{"compound": "interstitial oxygen near the SiO2-on-Si0.75Ge0.25(001) interface, Si0.75Ge0.25 strained to Si", "system": "1.7 Å into the Si0.75Ge0.25 from interface 1, bonded to 3 Si at charge +2, bonded to 2 Si at charge 0", "method": "hybrid DFT (HSE06)", "remark": "one site in one model; one charge is only metastable; this method missed its lab check", "thermodynamic charge-state transition energy (+2/0) from the valence band top of Si0.75Ge0.25 [eV]": -0.59, "CTL (+2/0) depth below the Si0.75Ge0.25 CBM [eV]": 1.50, "trap energy E_T − E_V for the +2/0 transition, with respect to the a-SiO2 valence band [eV]": 3.15, "E_CBM(a-SiO2) − ε(+2/0) [eV]": 4.32}